{"compound": "P2/c YTaO4(11-1) on I4/mmm Ca4Bi2O(001)", "method": "r2SCAN+rVV10", "work of separation [J/m²]": 0.681, "shortest distance across [Å]": 2.32, "interface dipole [eV]": -0.112}
{"compound": "Ag(001) on an Y2O3(110) substrate", "method": "r2SCAN+rVV10", "remark": "this method failed a lab check: a work of adhesion's change between two substrates", "work of separation [J/m²]": 0.910, "work of adhesion (at most twice the metal's surface energy) [J/m²]": 0.909, "contact angle [degrees]": 107}
{"compound": "CdF2(110) (Fm-3m) on BaWO4(001) (I41/a)", "method": "r2SCAN+rVV10", "work of separation [J/m²]": 0.744, "shortest distance across [Å]": 2.21, "interface dipole [eV]": -0.748}
{"compound": "Cd4OS3", "space_group": "P-43m", "method": "r²SCAN", "bulk modulus [GPa]": 69}
{"compound": "TiGa3(001) (I4/mmm) on WO3(001) (P4/nmm)", "method": "r2SCAN+rVV10", "shortest distance across [Å]": 1.89, "interface dipole [eV]": -1.67}
{"compound": "SiSe2(100) (Ibam) on SnO2(101) (P42/mnm)", "method": "r2SCAN+rVV10", "work of separation [J/m²]": 0.308, "shortest distance across [Å]": 2.89, "interface dipole [eV]": -1.15}
{"compound": "In(101) on a N-terminated ε-TaN-type TaN(11−21) substrate", "method": "r2SCAN+rVV10", "work of separation [J/m²]": 1.42, "work of adhesion (at most twice the metal's surface energy) [J/m²]": 1.03, "contact angle [degrees]": 0, "spacing [Å]": 1.88}
{"compound": "AuTl2", "space_group": "I4/mcm, No. 140", "method": "r²SCAN", "bulk modulus [GPa]": 46}